Simulation summary

1. hydroxylated α-cristobalite SiO<sub>2</sub>(101) surface with a single-silanol density of 4.9 OH/nm², etch step (*O)3SiF + HF(g) + HF(g) → (*O)2SiF2 + *OH + HF(g) (HF breaking the Si-O back bond, with a second HF as the proton's relay), in-plane supercell area: 1.63 nm2: r2SCAN+rVV10 (remark: not checked against measurements; a better way to the gas may need less) desorption energy of the product molecule 0.42 eV
2. GaAs(110) terminated by one OH per top Ga and one H per top As, etch step *Ga + *AsH + HF(g) + NH3(g) → *Ga-F + *AsH-H + NH3(g) (HF splitting its H-F bond over Ga and AsH, with NH3 as the proton's relay), in-plane supercell area: 1.35 nm2: r2SCAN+rVV10 (remark: not checked against measurements; a better way to the gas may need less; other bonds change too; the surface is metastable, as it has a lower form) desorption energy of the product molecule 0.78 eV
3. bare bixbyite Y2O3(111), etch step *OH + *OH → *O + H2O(g) (H2O forming from OH and a neighbouring OH; once the site has reacted with 2 HBr), 1.94 nm² cell: RPBE//r2SCAN+rVV10 (remark: not checked against measurements; a better way to the gas may need less) desorption energy E<sub>des</sub> of the volatile product 0.84 eV
4. Ru(0001) with 1.0 I/nm² on the terrace, etch step *RuI + *I → RuI2(g) (the Ru is an adatom, and takes I from the terrace), in-plane supercell area: 1.01 nm2: RPBE//r2SCAN+rVV10 (remark: not checked against measurements; its electronic state is in doubt; the open-shell product is less sure) desorption energy of the product molecule 4.21 eV
5. H-covered Ge(111) with one adatom bound to each topmost Ge, etch step (*Ge)3GeH + Br(g) → (*Ge)3Ge• + HBr(g) (Br• taking H), lateral cell size: 1.25 nm²: HSE06-D3(BJ)//r2SCAN+rVV10 with a CCSD(T) cluster correction (remark: not checked against measurements) desorption energy E<sub>des</sub> of the volatile product 0.15 eV
6. hydroxylated monoclinic ZrO2(-111), with 4.5 bridging OH per nm², reaction O-H* + O-ZrBr3* → (O)2ZrBr2* + HBr (later ligand exchange; following O-H* + ZrBr4 → O-ZrBr3* + HBr; the grafted Zr is bonded to two O and one OH of the surface), 1.33 nm² cell: r2SCAN+rVV10 (remark: not checked against measurements; may be largely strain) desorption energy E<sub>des</sub> (gaseous product) 0.57 eV
7. (0001) face of β-Si<sub>3</sub>N<sub>4</sub> carrying 6.0 Si–H and 6.0 NH per nm², etch step (*N)2(*NH)SiH + HF(g) + HF(g) → (*N)(*NH)SiHF + *NH + HF(g) (HF breaking the Si-N back bond (to *N), with a second HF as the proton's relay), lateral cell size: 1.50 nm²: RPBE//r2SCAN+rVV10 (remark: not checked against measurements; a better way to the gas may need less) desorption energy E<sub>des</sub> of the volatile product 0.18 eV
8. AlN(10-10) with each topmost Al capped by one NH<sub>2</sub> and each topmost N by one H, etch step *Al + *NH2 + HCl(g) → *Al-Cl + NH3(g) (HCl turning NH2 into NH3; once the site has reacted with 1 HCl), lateral cell size: 0.93 nm²: rev-vdW-DF2//r2SCAN+rVV10 (remark: not checked against measurements; a better way to the gas may need less; includes a rearrangement after desorption; includes the relief of any strain from the step before) desorption energy E<sub>des</sub> of the volatile product -1.93 eV
9. uncovered (110) surface of TiO<sub>2</sub> in the rutile structure, etch step *OH + *OH → *O + H2O(g) (H2O forming from OH and a neighbouring OH; once the site has reacted with 2 HCl), in-plane supercell area: 1.15 nm2: HSE06-D3(BJ)//r2SCAN+rVV10 (remark: not checked against measurements; a better way to the gas may need less; sensitive to the slab's thickness) desorption energy of the product molecule 1.66 eV
10. H-covered Si(111) with one adatom bound to each topmost Si, etch step (*Si)3SiH + Br(g) → (*Si)3Si• + HBr(g) (Br• taking H), lateral cell size: 1.15 nm²: r2SCAN+rVV10 (remark: not checked against measurements; the product is barely a minimum) desorption energy E<sub>des</sub> of the volatile product 0.30 eV
11. hydroxyl-terminated α-Al<sub>2</sub>O<sub>3</sub>(0001), 15.3 bridging OH per nm², reaction O-H* + Mn(EtCp)2 → O-Mn(EtCp)* + EtCpH (first ligand exchange), 1.37 nm² simulation cell: r2SCAN+rVV10 (remark: not checked against measurements) desorption energy E<sub>des</sub> (gaseous product) 0.81 eV
12. adsorbate-free ZrN(100), etch step *NH2 + *NH → *N + NH3(g) (NH3 forming from NH2 and a neighbouring NH; once the site has reacted with 3 HCl), in-plane supercell area: 1.36 nm2: RPBE//r2SCAN+rVV10 (remark: not checked against measurements; its electronic state is in doubt) desorption energy of the product molecule 0.78 eV
13. otherwise H-covered GaN(0001) surface at −3.0% biaxial in-plane strain, reaction NH3(g) + CH3* → NH2* + CH4(g) (exchange with a surface group; the molecule's H atom bonds to the surface group's C atom, and the rest of the molecule stays on the surface) at a surface Ga atom, 75% H coverage of the top-layer atoms, H bonded to a neighbouring Ga, lateral cell area 0.99 nm²: ωB97M-V//r2SCAN+rVV10 (remark: not checked against measurements; includes a rearrangement after desorption) desorption energy E<sub>des</sub> (gaseous product) -0.18 eV
14. hydroxylated β-Ga2O3(010), with 5.8 terminal OH and 5.8 bridging OH per nm², reaction O-Sn(NMe2)3* + H2O → O-Sn(NMe2)2(OH)* + HNMe2 (co-reactant's ligand exchange; following O-H* + Sn(NMe2)4 → O-Sn(NMe2)3* + HNMe2; the grafted Sn is bonded to one O and one OH of the surface), 1.37 nm² cell: RPBE//r2SCAN+rVV10 (remark: not checked against measurements; includes a rearrangement after desorption; the reference surface relaxed to a lower form) desorption energy E<sub>des</sub> (gaseous product) -1.26 eV
15. diamond(111) bearing one H atom on each of its top C atoms, etch step (*C)2CH2 → the surface without it + CH2(g) (CH2 leaving; once the site has reacted with 1 H2), lateral cell size: 0.88 nm²: rev-vdW-DF2//r2SCAN+rVV10 (remark: r2SCAN+rVV10 missed its lab check on desorption; the path was followed in a higher electronic state) desorption energy E<sub>des</sub> of the volatile product 0.22 eV
16. Ni(111) with 4.8 Cl per nm² on its terrace, etch step *NiCl + *Cl → NiCl2(g) (the Ni is an adatom, and takes Cl from the terrace), 0.83 nm² cell: rev-vdW-DF2//r2SCAN+rVV10 (remark: not checked against measurements; the open-shell product is less sure) desorption energy of the product molecule 2.78 eV, desorption energy of the gaseous product from its lowest adsorbed form found 3.01 eV
17. Ir(111) with 8.8 F/nm² on the terrace, etch step *IrF5 + *F → IrF6(g) (the Ir is an adatom, and takes F from the terrace), in-plane supercell area: 1.02 nm2: rev-vdW-DF2//r2SCAN+rVV10 (remark: not checked against measurements; the open-shell product is less sure; the path was followed in a higher electronic state) desorption energy of the product molecule 1.79 eV